DFT results

| formula | symmetry | case | functional | result |
|---|---|---|---|---|
| rock-salt PbTe | Fm-3m | +2.25% uniaxial strain along [110] | r²SCAN | total energy per atom referenced to zero strain 2.637 meV atom⁻¹; uniaxial stress (tension positive) 1.082 GPa |
| Nb3Co2Cu | P-3m1 | - | OFR2 | density of states within about 0.2 eV of the Fermi energy 0.839 states/eV per atom |
| Ga2NP | R3m | +1% uniaxial strain along [1-100] | GGA-PBEsol | density of states within about 0.2 eV of the Fermi energy 0.079 states/eV per atom; orientationally averaged unscreened plasma frequency 1.570 eV; ρ0λ averaged over transport directions 89.43 10⁻¹⁶ Ω m²; total energy per atom referenced to zero strain 0.614 meV atom⁻¹; uniaxial stress (tension positive) 1.326 GPa |
| Se3Te2Zn5 | C2/m | - | GGA-PBEsol | formation energy from the elements -0.31 eV per atom |